DFT results

Task: estimate the HISS result for an O vacancy with added 2 H near the interface of amorphous HfO2 on amorphous SiO2 (2.0 Å into the amorphous HfO2 from interface 1) (remark: one site in one model; the defect moves or rebonds away from this site; a lower structure may be missing; the passivant doesn't stay bonded at the defect; an unsure charge correction; not checked against measurements).
Answer: E_bind(2 H) referenced to free atoms, positive for binding, at EF = EV of a-HfO2 10.84 eV